Computed values

Crystal & Space group & System & Theory & Remark & Result \\
\hline
α-cristobalite SiO$_2$(101) slab bearing 4.9 single silanols (≡Si-OH) per square nanometer of surface & - & band of the O-H stretch of weakly hydrogen-bonded OH bonded to Si (one mode per cell) at the reacting site after the step O-H* + Hf(OiPr)4 → O-Hf(OiPr)3* + iPrOH, in-plane cell area of 1.6 nm² & rev-vdW-DF2 & the product may have lower forms & average bond length for the stretching mode 0.977 Å \\
monoclinic HfO$_2$ & P2$_1$/c, No. 14 & N atom occupying an O lattice site next to an Y atom occupying a Hf lattice site, charge-state-specific ground-state geometry & DFT (r2SCAN) & the supercell may bias an open shell's anisotropy; not checked against measurements & change in formation energy per unit tensile biaxial strain in the (001) plane for charge state +3 with the Fermi level at the valence band maximum -143 meV/%; strain coefficient of the formation energy for uniaxial stress along [100], tension positive, charge state q = +3, E$_F$ = VBM -73 meV/% \\